First-principles data

We ran transition-state theory on rev-vdW-DF2//r²SCAN+rVV10 on the reaction [C2H5S]* + MoCl5 → Cl* + [C2H5S]MoCl4* at a full inhibitor layer of ethanethiol (bound by EtSH → C2H5S* + ½ H2; 5.0 per nm²) on bare TiN(100) slab (1.78 nm² cell, gas at 10 Pa) (remark: not checked against measurements; from a constrained structure, not a true saddle; in the adsorbed product the ligand only bridges to the surface; its electronic state is in doubt; no saddle was found; other bonds change too; the adsorbed precursor is ionized, so this holds only at about one per cell; the product can fall back, so it assumes a further step that takes 1 s; with estimated vibrations) and found that its base-10 logarithm of the per-site net rate in s⁻¹ at 250 °C, assuming no competing reactions is 3.2, its base-10 logarithm of the per-site net rate in s⁻¹ at 400 °C, assuming no competing reactions is -0.9 and its base-10 logarithm of the per-site net rate in s⁻¹ at 550 °C, assuming no competing reactions is -3.5.